First-principles data

Task: estimate the HSE06 on r2SCAN+rVV10 geometries result for a slab model of the tetragonal HfO2 (100) surface (P42/nmc, free-standing, 8 cation layers) (indexed on a 3.6 × 3.6 × 5.2 Å cell, with 1 × (O replaced by 2 F) on each face per 37 Å² cell) (remark: not checked against measurements; it may have no barrier to the lower form; rough, as the bare film leaves this phase; only metastable).
Answer: oxygen-to-fluorine substitution energy of the bare film per O replaced by 2 F (reactant HF, byproduct H2O, negative if favorable) -2.042 eV